Computed values

Task: estimate the evGW0@r²SCAN result for B₇NP₆ [I4̄m2].
Answer: calculated energy gap 1.35 eV

Q: What does optB88-vdW give for Rh₂PtIr [P2/m]?
A: The mean atomic volume is 14.6 Å3/atom.

Q: What does HSE06 give for CdZnMg₄O₆ [C2/m] (remark: doubtful: it includes the strain energy of another functional's geometry)?
A: The mixing energy relative to Mg₂CdO₃ and Mg₂ZnO₃ in the P3̄m1 structure is 18.52 meV/atom.

Q: What does r2SCAN give for AuNiPdTi [I4̄m2]?
A: The resistivity–mean free path product in the basal plane is 16.43 10⁻¹⁶ Ω m² and the ρλ product along [001] is 12.75 10⁻¹⁶ Ω m².

Q: What does MACE-MPA-0 (machine-learned potential) give for pyrochlore V₂Lu₂O₇ (external pressure of 6 GPa)?
A: The mean atomic volume is 11.0 Å3/atom.

Task: estimate the AM05+U+SOC result for Mg3Mn3Se4Te2 [P3m1] (+3% biaxial strain in the (0001) plane) (remark: not the ground state).
Answer: largest local spin magnetic moment μ_spin 4.633 μB and maximum absolute local orbital moment 0.011 μB

Q: What does r²SCAN+SOC give for Al₃CuRhPt [Pmm2]?
A: The mean atomic volume is 16.2 Å3/atom.

Task: estimate the r2SCAN result for 3R-CuYO₂ (uniaxial strain ∥ [112̄0]: +2%).
Answer: calculated min. direct gap 2.926 eV

Q: What does DD-PBE0 give for RuLiF₆ [R3̄]?
A: The calculated energy gap is 6.48 eV.

Task: estimate the mBEEF result for PbSn₂Si [P6̄m2] (uniaxially strained by -3% along [0001], zero transverse strain) (remark: doubtful).
Answer: DOS within ~0.2 eV of EF 0.144 states/eV per atom

Q: What does HSE06 give for Pt₂Ru [Cmcm] (remark: doubtful: it includes the strain energy of another functional's geometry)?
A: The E_form is 0.12 eV/atom.

Task: estimate the r2SCAN result for InHCl [I4/mmm] (external pressure of 4 GPa) (remark: doubtful: two programs disagree under PBEsol; without LO-TO splitting).
Answer: top zone-centre optical mode 4324 cm-1

Q: What does r2SCAN give for InMgCa [I4/mmm]?
A: The lattice parameter along the a axis is 4.533 Å, the cell parameter along the c axis is 16.42 Å, the density is 3.528 g/cm3 and the mean distance to the closest neighbouring atom is 3.120 Å.

Q: What does BEEF-vdW give for Au₂AgY [I4/mmm]?
A: The DOS within ~0.2 eV of EF is 0.508 states/eV per atom and the ⟨vF⟩ is 7.047 10⁵ m/s.

Task: estimate the r²SCAN+rVV10 result for Ca2PdNiZn [Imm2].
Answer: mean atomic volume 19.8 Å3/atom

Q: What does r2SCAN give for NaBrCl₂ [R3̄m] (remark: doubtful: it relaxed to a cell whose proportions differ from the given one's by over 8%)?
A: The lowest zone-centre optic mode frequency (negative when imaginary) is -76.60 cm-1, the average high-frequency dielectric constant is 3.319, the orientationally averaged refractive index in the long-wavelength limit is 1.822 and the double refraction (ne − no) is 0.661.